Computed values

Task: estimate the rev-vdW-DF2 result for Ti(CH₃CH(CH₂)CH₃)Br₃ on the Al termination of Al₃Ti(110).
Answer: shortest Ti_ads–Ti_surf distance 2.76 angstrom, d_min(Ti–Al), adsorbate Ti to surface Al 2.78 angstrom, d_min(Br–Al), adsorbate Br to surface Al 2.49 angstrom, d_min(C–Al), adsorbate C to surface Al 2.14 angstrom, longest Ti-Br bond length in the adsorbate 2.67 angstrom and Ti–C bond length in the adsorbate 2.44 angstrom